Simulation summary

Crystal; Space group; Case; Method; Remark; Result; observed
MoVS4; P-6m2; neutral S vacancy (next to 3 V), 24-atom cell; PBE+D3(BJ); -; "average displacement of first-nearest-neighbor atoms away from the defect site 0.187 Å; largest displacement of a host atom 0.516 Å"; -
ordered Cd0.5Zn0.5Te; No. 156; (11-20) face, 11.0 Å thick film; r2SCAN+D3(BJ); doubtful: it includes the strain energy of another functional's geometry; surface energy σ 0.33 J/m²; -
ordered PdGe0.5Si0.5; No. 11; -; MACE-MPA-0 (machine-learned potential); -; "Voigt–Reuss–Hill shear modulus 49.84 GPa; Young's modulus E in the Hill approximation 132.0 GPa"; -
ordered Ta0.5Nb0.5Al3; No. 12; (010) face, 3.8 Å thick film; DFT (PBE); -; near-Fermi-level density of states (DOS, window half-width ≈ 0.2 eV) 0.986 states/eV per atom; -
ordered Si0.5Ge0.25Sn0.25; No. 51; As_Sn, doped with 12.5% arsenic; DFT-LDA; -; "cell parameter a 4.002 Å; unit-cell edge length b 4.034 Å; unit-cell parameter c 11.44 Å; average nearest-neighbor distance at the 4-coordinate dopant site 2.562 Å; relative change in volume per atom -0.901 %"; -
tantalum tungsten nitride (TaW2N3); No. 190; -; DFT (PBE); -; E_form -0.45 eV/atom; -
β-Si3N4; -; C_N (site 1 of 2), doped with 6.25% carbon; HSE06 hybrid DFT; -; "calculated largest E_g near the Fermi energy 2.339 eV; calculated E_LUMO − E_HOMO 1.959 eV; total spin moment per cell 1 Bohr magnetons; largest atomic spin magnetic moment 0.387 Bohr magnetons"; undoped Si3N4 (amorphous): band gap = 5.0 eV (approximate value)
manganese iron oxide (Mn2FeO6); No. 64; 2D sheet, 1L nanosheet; DFT-LDA; not the ground state; calculated band gap 0.00 eV; -
tantalum niobium carbide (Ta2NbC3); No. 164; neutral V_Nb, 24-atom supercell; DFT (PBE); -; near-Fermi-level density of states (DOS, window half-width ≈ 0.4 eV) 0.277 states/eV per atom; -
BiMn2SbO6; No. 146; neutral Sb_Mn (site 2 of 2), 30-atom supercell, referenced to the pure elements; DFT (PBEsol); -; defect formation energy 2.74 eV; -
zinc phosphide (ZnP2); -; (001)-cut slab, thickness ≈ 14 Å, As substituted for the outermost P; DFT (PBEsol); -; "mean NN distance 2.240 Å; thickness between the outermost atoms 12.29 Å; distance from a substituted site to the nearest host atom in the film 2.297 Å"; -
orthorhombic FeTe2; -; (110) face, 11.9 Å thick film; DFT-LDA; doubtful; work function 4.98 eV; -
Zr4Al2CN; No. 164; B_C, 1/4 substitution; optB88-vdW; -; near-Fermi-level density of states (DOS, window half-width ≈ 0.4 eV) 0.394 states/eV per atom; -
FeSi-type PtAl; -; (001) face, 4.9 Å thick film; MEAM (force field); doubtful; surface energy σ 1.24 J/m²; -
anatase HfO2; No. 141; (100) face, 6.0 Å thick film; r2SCAN meta-GGA; -; conduction band minimum below the vacuum level 2.15 eV; HfO2 (phase not stated): electron affinity = 2.7 eV
NbWS2Se2; No. 187; Br_S, 1/8 substitution; LAK; -; near-Fermi-level density of states (DOS, window half-width ≈ 0.4 eV) 0.415 states/eV per atom; -